Simulation summary

When TeClF5 (Cc) is calculated with r2SCAN+D4, the magnetic moment is 0.00 μB per atom. When SrNaAs (F-43m) is calculated with DFT-r2SCAN, the magnetic moment is 0.00 μB per atom. We ran r2SCAN+D4 on PTeO4F (P4/n) and found that its magnetic moment is 0.00 μB per atom. We ran DFT-r2SCAN on AlBe4PS4 (I-4) and found that its magnetic moment is 0.00 μB per atom. We ran r2SCAN+rVV10 on Ca2P2S6 (P2_1/c) and found that its magnetic moment is 0.00 μB per atom. We ran DFT-r2SCAN on BaN2 (I4/mmm) and found that its magnetic moment is 0.00 μB per atom. We ran DFT-r2SCAN on VCr4NaS8 (Cm) and found that its magnetic moment is 0.00 μB per atom. We ran DFT-r2SCAN on Ta4Ti6N5 (Amm2) and found that its magnetic moment is 0.00 μB per atom. When SnIr2 (Pnma) is calculated with DFT-PBE, the magnetic moment is 0.00 μB per atom. When PtHg3O2Br2 (C2/c) is calculated with r2SCAN+D4, the magnetic moment is 0.00 μB per atom. When Cu3SrBa2O6 (C2/m) is calculated with DFT-HSE06, the magnetic moment is 0.00 μB per atom. When FeTiN2 (R-3m) is calculated with r2SCAN+rVV10, the magnetic moment is 0.00 μB per atom. When Fe8O11 (C2) is calculated with r2SCAN+U, the magnetic moment is 0.42 μB per atom. When MoO3 (P4/nmm) is calculated with r2SCAN+rVV10, the magnetic moment is 0.00 μB per atom. When Sr2Fe3NiAs4 (Ccce) is calculated with DFT-r2SCAN, the magnetic moment is 0.00 μB per atom. When CrPdKF6 (R-3m) is calculated with r2SCAN+U, the magnetic moment is 0.56 μB per atom.